Computed values

DFT-HSE06 run on cubic Co5Hf in F-43m, substitutional Cu on the Co site (Cu_Co) (16-fold site), 1 in 20 (remark: doubtful: it includes the strain energy of another functional's geometry) finished: substitution energy = -0.35 eV
optB88-vdW run on RbCuC2 in P42/mmc, K substituting for Rb, 1 in 8 (remark: doubtful: it includes the strain energy of another functional's geometry) finished: substitution energy = 0.03 eV
DFT-r2SCAN run on monoclinic CuCoF6 in C2/m, substitutional Ag on the Cu site (Ag_Cu), 1 in 4 (remark: doubtful: it includes the strain energy of another functional's geometry) finished: substitution energy = 1.91 eV
r²SCAN+rVV10 run on CdAs2 in I4122, Mn substituting for Cd, 1 in 16 (remark: doubtful: it includes the strain energy of another functional's geometry) finished: substitution energy = 0.02 eV
MACE-MPA-0 (machine-learned potential) run on Hf2PdSi2 in Immm, Al substituting for Si, 1 in 16 finished: substitution energy = 0.79 eV
DFT-HSE06 run on monoclinic V2MgP2O10 in C2/m, substitutional Cr on the vanadium site (Cr_V), 1 in 6 finished: substitution energy = 2.77 eV
SOGGA run on TaCo2 in Fd-3m, Re substituting for Co, 1 in 16 finished: substitution energy = 0.35 eV
DFT-PBEsol run on monoclinic Bi5Sn2In5 in C2/m, substitutional Ge on the Bi site (Ge_Bi) (12-fold site), 1 in 15 finished: substitution energy = 0.51 eV
DFT-HSE06 run on triclinic Ti3Se5 in P-1, substitutional I on the Se site (I_Se) (site 3 of 5), 1 in 20 finished: substitution energy = 1.09 eV
DFT-HSE06 run on cubic GaCo3C in Pm-3m, substitutional Al on the Ga site (Al_Ga), 1 in 7 finished: substitution energy = -0.69 eV
PET-OMat-S (machine-learned potential) run on tetragonal Pd9MnTi2 in P4/mmm, substitutional Mg on the Mn site (Mg_Mn), 1 in 4 finished: substitution energy = -1.03 eV
DFT-HSE06 run on monoclinic Ge5Te6 in C2/m, substitutional Sb on the Ge site (Sb_Ge) (site 1 of 3), 1 in 15 finished: substitution energy = -0.30 eV
PET-OMat-S+D3(BJ) (machine-learned potential) run on chalcopyrite ZnSnP2 in I-42d, V substituting for Sn, 1 in 8 finished: substitution energy = 0.83 eV
PET-OMat-S (machine-learned potential) run on cubic ZnNi4U in F-43m, substitutional In on the Zn site (In_Zn), 1 in 4 finished: substitution energy = 0.38 eV
DFT-PBEsol run on A15 AlV3, substitutional Ti on the Al site (Ti_Al), 1 in 8 finished: substitution energy = 0.50 eV
DFT-PBEsol run on vacancy-ordered double perovskite RuK2Br6, substitutional Cl on the Br site (Cl_Br), 1 in 24 finished: substitution energy = -0.26 eV